Within BEEF-vdW, W substituting for Nb (WNb) in η-carbide Nb3Cr3C (1 of 12 replaced) (remark: doubtful: it includes the strain energy of another functional's geometry) is found to have an energy of substitution of 0.44 eV.
Within DFT-r2SCAN, Si substituting for Al in La6Al2NO [Fm-3m] (1 in 8) is found to have a density of electronic states g(E) within roughly 0.4 eV on either side of the Fermi level of 0.521 states/eV per atom.
Within DFT-r2SCAN, ZrPd6Ga intermetallic [P4/mmm, tetragonal] is found to have a cell parameter a of 3.968 Å and a unit-cell parameter c of 7.796 Å.
Si substituting for P (SiP) in GaAl2PSb2 [Cm, monoclinic] (1 of 6 replaced) was studied in DFT-HSE06 (remark: doubtful: it includes the strain energy of another functional's geometry), where its energy of substitution equals 2.08 eV.
Within DFT-PBEsol, a (110)-oriented surface of MnFe2Ga intermetallic [Fm-3m, cubic] (7.9-Å-thick slab) (remark: not the ground state) is found to have a density of electronic states g(E) within roughly 0.2 eV on either side of the Fermi level of 1.235 states/eV per atom, a spin polarization near EF of 8.28 % and a maximum local spin moment of 2.135 μB.
Ir3Rh intermetallic [Pm-3m, cubic] was studied in DFT-r2SCAN, where its cell parameter a equals 3.832 Å, its density equals 20.05 g/cm^3, its average nearest-neighbor distance ⟨dNN⟩ equals 2.710 Å and its closest atom–atom distance equals 2.710 Å.
A neutral Ta-on-Sn antisite defect (TaSn) in TaSn2 intermetallic [P3_112, trigonal] (27-atom supercell) was studied in DFT-PBEsol, where its density of electronic states g(E) within roughly 0.4 eV on either side of the Fermi level equals 0.440 states/eV per atom.
The neutral O vacancy (VO) (site 1 of 8) in Mg3Ga2GeO8 [Cm, monoclinic] (28-atom supercell) was studied in HISS, where its calculated width of the largest electronic gap close to EF equals 3.414 eV and its calculated gap between the highest occupied and lowest unoccupied levels equals 3.414 eV.